DFT results

With DD-PBE0 on HSE06 geometries, we obtain for fluorine incorporated on the oxygen sublattice neighboring lanthanum incorporated on the hafnium sublattice in HfO2 (Pca2_1) (charge -1, spin 1/2, on the O site with 3 Hf at a mean 2.10 Å, about C1 symmetry, nucleus: Hf with 7 O at 2.05 to 2.25 Å, 3.14 Å from the atom with the most spin) (remark: hardly checked against measurements for such a metal; this charge is never the stable one; the electron may be partly the host's own; the orbital term is left out, and may be large; the isotropic part lacks core polarization) an isotropic component of the ¹⁷⁷Hf hyperfine tensor of 1.84 MHz and a dipolar ¹⁷⁷Hf hyperfine coupling constant T (A∥ = a_iso + 2T) of 8.67 MHz.